Ga substituting for Ge in NbNiGe in I4/mmm (1 in 10) was studied in PET-OMAD-S (machine-learned potential), where its substitution energy equals 0.49 eV.